Simulation summary

Q: What does PBEsol give for a neutral H_i center in Al7Mo in Pm-3, #200 (32-site supercell)?
A: The largest shift of a host atom is 0.210 Å.

Q: What does GFN1-xTB (tight binding) give for a neutral V_Sn center in bct tin in I4/mmm, #139 (32-atom cell, chemical potentials of the pure elements)?
A: The formation energy is 2.20 eV.
As measured, Sn (I41/amd) has a vacancy formation energy of 0.51 eV (single-vacancy assignment uncertain).

Task: estimate the RPBE result for K6CTe in C2/m, #12 (remark: doubtful: it relaxed to a cell whose proportions differ from the given one's by over 8%).
Answer: volume 46.8 Å³/atom

Q: What does LDA give for wurtzite silicon carbide?
A: The theoretical band gap is 2.17 eV.
As measured, it has a band gap of 3.2 eV (2H).

Task: estimate the PBEsol result for TaNbWVO8 in Pm, #6 (remark: doubtful: it includes the strain energy of another functional's geometry).
Answer: energy of mixing from Nb2WVO8 and Ta2WVO8 in the P2/m structure 9.268 meV/atom

Q: What does PBE give for the (11-20) surface of ZnSnN2 in R3m (8.5 Å film)?
A: The electron affinity is 4.95 eV.

Q: What does PBE give for an O_Cl center in B2 cesium chloride (substituted fraction x = 1/16) (remark: doubtful)?
A: The largest spin moment on one atom is 0.743 μB.

Task: estimate the HSE06 result for a 2D sheet of GeBiSbTe4 (remark: doubtful: the step to a band edge, which was taken from another method's bands, may not hold here).
Answer: theoretical widest gap near the Fermi level 0.589 eV and theoretical gap between filled and empty levels 0.589 eV

Q: What does r²SCAN+rVV10 give for NiO8ICl in R3, #146?
A: The lattice constant a is 4.927 Å, the lattice constant c is 21.43 Å, the density is 3.859 g/cm³, the mean distance to the nearest neighbour is 1.644 Å and the mean spacing of the layers is 7.145 Å.

Task: estimate the PBEsol result for a (110) slab of half-Heusler NbCoSn (film 6.2 angstroms in thickness).
Answer: theoretical band gap 0.00 eV

Task: estimate the PBEsol result for a (11-20) slab of GeSi3C3Sn in R3m, #160 (film 8.4 angstroms in thickness).
Answer: electron affinity 4.48 eV

Task: estimate the LDA result for a sheet of Cd2FeCoBr8.
Answer: electron affinity 5.79 eV

Task: estimate the PBEsol result for a 2D sheet of AlBN2.
Answer: ionization potential 5.32 eV

Q: What does PBE give for CuZnAl4 in I422, #97?
A: The theoretical band gap is 0.00 eV.

Q: What does r²SCAN give for a neutral Ga_As center in GaAs (gallium arsenide) in R-3m, #166 (28-site supercell)?
A: The mean outward shift of the defect site's first shell of neighbours is -0.010 Å and the largest shift of a host atom is 0.024 Å.

Q: What does LDA give for SnGe in R-3m, #166 (remark: doubtful: it includes the strain energy of another functional's geometry)?
A: The formation energy is 0.04 eV/atom.

Task: estimate the WC result for Nb2RhGa in Pmmm.
Answer: density of states within about 0.2 eV of the Fermi level 0.604 states/eV per atom

Q: What does r²SCAN+D3(BJ) give for a (11-20) slab of hexagonal antiperovskite NaBa3N (film 12.5 angstroms in thickness) (remark: doubtful: it includes the strain energy of another functional's geometry)?
A: The surface energy is 0.34 J/m2.

Q: What does WC give for a (110) slab of rock-salt titanium nitride (film 5.9 angstroms in thickness)?
A: The density of states within about 0.2 eV of the Fermi level is 0.517 states/eV per atom.

Q: What does LAK give for ZrReSi in P31m, #157?
A: The density of states within about 0.4 eV of the Fermi level is 0.238 states/eV per atom.

Q: What does vdW-DF-C09 give for the (010) surface of TaTiO4 in Cmmm (6.8 Å film)?
A: The magnetic moment is 0.16 μB/atom.

Task: estimate the PBEsol+U result for the (100) surface of CsCrCl3 in C2/m (12.4 Å film) (remark: not the ground state).
Answer: magnetic moment 0.80 μB/atom

Task: estimate the PBE result for a (11-20) slab of NiCu in P-6m2, #187 (film 6.2 angstroms in thickness).
Answer: density of states within about 0.2 eV of the Fermi level 1.275 states/eV per atom

Task: estimate the PBEsol result for a (100) slab of Mg3H2Cl4 in I4/mmm, #139 (film 10.9 angstroms in thickness).
Answer: theoretical smallest direct gap 4.111 eV

Task: estimate the PBE+D3 result for the (0001) surface of SnO2 in P3221 (8.5 Å film) (remark: doubtful: it includes the strain energy of another functional's geometry).
Answer: surface energy 0.52 J/m2

Q: What does r²SCAN give for a Ce_Sc center (site 1 of 2) in Sc2InAlO6 in R3, #146 (substituted fraction x = 1/8)?
A: The net spin moment of the cell is 1 μB and the largest spin moment on one atom is 0.907 μB.

Task: estimate the PBE result for a (100) film of CrO2 (about 9 Å thick, with S for the outermost O).
Answer: work function 5.72 eV

Task: estimate the PBE result for Sr3CaPb12 in Im-3m, #229 (remark: doubtful).
Answer: density of states within about 0.4 eV of the Fermi level 0.471 states/eV per atom

Task: estimate the PBE0@PBE result for a 2D sheet of InGaSSe in R3m, #160 (1L nanosheet) (remark: doubtful).
Answer: ionization potential 6.77 eV

Q: What does PW91 give for a (11-20) slab of Li2CuAlAs2 in R3m, #160 (film 8.3 angstroms in thickness)?
A: The electron affinity is 3.41 eV.

Q: What does r²SCAN give for a (001) slab of TaAs2 (tantalum diarsenide) in C2/m, #12 (film 13.5 angstroms in thickness) (remark: doubtful: it includes the strain energy of another functional's geometry)?
A: The surface energy is 1.91 J/m2.

Q: What does PBE give for a (010) slab of Nb2WMo in Cmmm, #65 (film 6.8 angstroms in thickness)?
A: The work function is 4.64 eV.